Relaxed structures from a DFT study of the gas-phase abstraction Cu(Me-amd) + Cl → Cu(CH3NC(CH3)NCH2) + HCl; Me-amd: N,N'-dimethylacetamidinate

They can include metastable forms and fragments. Learned potentials proposed many of the starting structures.

The reactants' complex (4 C, 1 Cl, 1 Cu, 9 H and 2 N atoms, doublet), relaxed in ωB97X-D3(BJ):
17
pbc="F F F"
Cu 0.492 1.465 1.552
C -0.588 -1.51 1.786
H 0.289 -2.149 1.576
H -1.491 -2.039 1.433
H -0.677 -1.401 2.875
N -0.488 -0.195 1.189
C -0.306 -0.008 -0.113
C -0.418 -1.079 -1.16
H -0.719 -0.654 -2.127
H -1.14 -1.85 -0.862
H 0.563 -1.564 -1.293
N 0.058 1.248 -0.349
C 0.613 1.679 -1.614
H 0.899 2.736 -1.535
H 1.507 1.103 -1.913
H -0.134 1.599 -2.424
Cl 1.541 2.619 2.981
